{"compound": "Y2CdGa3Ge", "space_group": "P-3m1", "system": "(0001) surface", "method": "PET-MAD, on structures that it relaxed and DFT didn't", "remark": "on (0001), O next to Cd, H to Ge", "MLIP energy of adjacent coadsorbed H2O fragments (MLIP-relaxed structures) [eV]": -0.29}
{"compound": "Y2GaHf3N3", "space_group": "C2/m", "system": "(31-1) surface", "method": "r2SCAN", "specific surface energy [J/m²]": 1.53}
{"compound": "CsOsO4", "space_group": "Pbcn", "method": "r²SCAN+rVV10", "density [g/cm³]": 5.15, "cohesive energy E_c [eV/atom]": 4.85}
{"compound": "AgCuI2", "space_group": "I-42d", "system": "(102) surface", "method": "r²SCAN+rVV10", "specific surface energy [J/m²]": 0.20}